clean (010) surface of β-Ga<sub>2</sub>O<sub>3</sub>, F atom (bonded to Ga of the surface) of reacted WF6 (split into F5W (on Ga and O) and F (on Ga)), coverage 0.73 per nm² by PBEsol ΔSCF on r2SCAN+rVV10 geometries (remark: not checked against measurements; the surface is metastable, as it has a lower form; other products may be lower) => core-level F 1s binding-energy shift (relative to F bonded to W in gaseous WF6) -4.14 eV
P-4m2 GaAlAs<sub>2</sub> with 6.8×10²⁰ Mg atoms/cm³ occupying 6.25% of the Ga positions, ordered alloy, periodic array of neutral dopants, at the undoped r2SCAN lattice, site symmetry -42m by r2SCAN meta-GGA (remark: not checked against measurements) => mean nearest-neighbor distance of Mg 2.549 Å, displacement of Mg from the lattice site 0.00 Å, mean nearest-neighbor distance of the replaced atom in the undoped host 2.460 Å
reaction Rh(C2H4)2(acac)* → Rh(C2H4)2* + acac* on Rh(111) precovered with 5.1 C2H5 per nm², 1.57 nm² cell, acac: acetylacetonate by r2SCAN+rVV10//rev-vdW-DF2 (remark: the same calculation in rev-vdW-DF2 missed its lab check on clean surfaces' barriers; DFT didn't follow the whole path; the slab's lower magnetic state isn't used) => activation barrier from the adsorbed reactant 2.55 eV, energy of the transition state relative to the gas-phase reactant 1.76 eV
aqueous cleavage of the Si-Si bond of SiF3-SiH2BH3⁻ (a cluster model of boron-doped silicon) by water, 3 further explicit waters, in pure water, associative path by ωB97M-V/C-PCM//B3LYP-D4 (remark: this method missed its lab check) => Gibbs energy of the reactant complex relative to the separated reactants (25 °C) 26.1 kJ/mol, Gibbs energy of the first transition state relative to the separated reactants (Si-O forms and 2 H transfers, 25 °C) 75.2 kJ/mol, Gibbs energy of the intermediate relative to the separated reactants (adduct, 25 °C) 57.5 kJ/mol, Gibbs energy of the second transition state relative to the separated reactants (Si-Si breaks and H transfer, 25 °C) 150.0 kJ/mol, Gibbs energy of the product complex relative to the separated reactants (25 °C) -73.7 kJ/mol
A-type lanthana, manganese incorporated on the lanthanum sublattice, charge -1, spin 5/2, about C3v symmetry, nucleus: La with 7 O at 2.33 to 2.79 Å, 3.42 Å from the atom with the most spin, mean of 3 alike by HSE06 hybrid DFT (remark: hardly checked against measurements for such a metal; the isotropic part lacks core polarization) => isotropic ¹³⁹La hyperfine coupling a 1.35 MHz, axial ¹³⁹La hyperfine coupling b (A∥ = a + 2b) 0.24 MHz
H-terminated Si<sub>0.5</sub>Ge<sub>0.5</sub>(100)-(2×1) with one H per dimer atom, etch step (*Si)Ge(OH)3 + H2O(g) → *SiH + Ge(OH)4(g) (H2O breaking the last Ge-Si back bond; once the site has reacted with 2 H2O), at the Ge that starts bonded to O at 1.78, O at 1.79, O at 1.80 and Si at 2.39 Å, whose 2.39 Å bond breaks, 1.22 nm² cell by r2SCAN+rVV10 (remark: its k-points omit Γ, so the gap may be too wide; may include the relief of strain in an etched pit; one random arrangement of the alloy) => highest occupied level of the slab (after the step, with any gaseous product gone, relative to vacuum) -5.09 eV
amorphous In-Ga oxide (In:Ga = 2:1), O atom (bonded to 4 In; 3.87 Å from the defect) at an O vacancy (charge 0; the missing O was bonded to 2 In and 1 Ga; nearest metals In at 1.6 Å, Ga at 1.7 Å, In at 2.6 Å, In at 3.3 Å and In at 3.6 Å) by r2SCAN meta-GGA (remark: not checked against measurements; a learned potential made the glass; with the core hole its sign may differ) => initial-state O 1s binding-energy shift (relative to its element's mean in the defect-free film) -0.01 eV, initial-state O 1s binding-energy shift (relative to the same atom without the defect) -0.06 eV
interfacial Ge in the Ir(111)/SiO<sub>2</sub>(0001) coincidence interface (crystalline SiO<sub>2</sub>, α-quartz structure, O-terminated), substituting on the most open Ir site, one solute atom per 0.83 nm², matched at 13:4 surface cells, rotated by 13.9°, SiO2 strained by -0.4% and -0.4% by r2SCAN meta-GGA (remark: not checked against measurements; an idealized interface, with no sites tried inside the SiO2; the partner has distorted; may depend strongly on the coverage) => segregation energy from a substitutional site in bulk Ir (negative if bound) -1.64 eV